DFT results

MgZnNF [P3m1] | PBEsol | formation energy per atom -1.07 eV per atom
Y2HfTiO7 [Cm], -3% biaxial strain in the (010) plane, other dimensions held | PBE | average nearest-neighbour interatomic distance 1.931 Å | shortest Ti nearest-neighbour distance 1.780 Å | largest Ti–ligand distance in the first coordination shell 1.892 Å